Calculated properties

r²SCAN+rVV10 gives the 2×1 dimer-reconstructed (100) face of Si0.5Ge0.5, with one Cl bonded to each dimer atom, once it has adsorbed 13.1 × 10¹⁴ O cm⁻² (1.23 nm² supercell) (remark: a rebuilt layer, which a real surface needn't reach; one random arrangement of the alloy) a N_broken (back bonds, per cell) of 28.

r²SCAN+rVV10 gives Cl adsorbed at 15.9 nm⁻² on Ru(0001) bearing a 0.25 ML (2×2) adlayer of hcp-site O (1.01 nm² supercell) (remark: a rebuilt layer, which a real surface needn't reach) a N_broken (back bonds, per cell) of 30.

r²SCAN+rVV10 gives Si(111)-H surface with 5.2 nm⁻² of additional adsorbed H on top of one H per top Si atom (1.15 nm² supercell) (remark: a rebuilt layer, which a real surface needn't reach) a N_broken (back bonds, per cell) of 4.

r²SCAN+rVV10 gives the initially bare AlN(10-10) surface at HBr coverage of 9.7 nm⁻² (0.93 nm² supercell) (remark: a rebuilt layer, which a real surface needn't reach) a N_broken (back bonds, per cell) of 3.

r²SCAN+rVV10 gives initially bare anatase TiO2(101), after replacing 3.4 O per nm² by S (1.16 nm² supercell) a N_broken (back bonds, per cell) of 0.0.

r²SCAN+rVV10 gives hydroxylated monoclinic HfO2(001), with 7.6 bridging OH per nm², after adsorbing 1.9 HF per nm² (1.05 nm² cell) a N_broken (back bonds, per cell) of 0.0.

r²SCAN+rVV10 predicts that aluminum (100) surface, bare before adsorption, with 18.9 × 10¹⁴ H atoms/cm² adsorbed (1.27 nm² supercell) has a N_broken (back bonds, per cell) of 0.0.